At the HSE06@PBE level, tetragonal Pb2KTlI6 (#123) shows a calculated bandgap energy of 1.8 eV.